Simulation summary

Crystal & Case & Functional & Remark & Bonded O–Ir distance [angstrom] & Surface–adsorbate O–Si bond length [angstrom] \\
\hline
p(2×2)-O/Ir(111) (0.25 ML, fcc hollow) & surface O atom (bonded to Ir, and to Si of the adsorbate; 0.8 Å above the adsorbate-free surface's top heavy atom) beside reacted SiMeCl3 (split into CH3Cl2Si (on Ir and O) and Cl (on Ir)), θ = 0.98 nm⁻² & r2SCAN+rVV10 & other products may be lower & 2.02 & 1.58 \\